Simulation summary

fcc argon by HSE06+D3 -> volume per atom 43.0 Å³ per atom